Calculated properties

compound, system, method, maximum attractive force on the departing NH2 [eV/Å], Δz(NH2) at peak force [Å], outgoing polar angle θ_out of NH2 at the point of escape [degrees], in-plane centre-of-mass kinetic energy of the NH2 group as it comes free [eV], rotational and vibrational kinetic energy of NH2 on leaving the surface [eV], instantaneous kinetic energy of the substrate atoms as the NH2 breaks clear [eV]
AlN(10-10) with every top-layer Al capped by one NH2 group and every top-layer N capped by one H, "recoil ejection of NH2 from the surface, single 5.448 eV recoil event, entire NH2 fragment knocked perpendicularly away from the surface, initially held by 1 N–Al bond with its N atom 0.77 Å lower than the highest atom, lateral cell area 0.93 nm², 0 K", r2SCAN molecular dynamics, 3.30, 0.53, 18, 0.05, 0.05, 0.31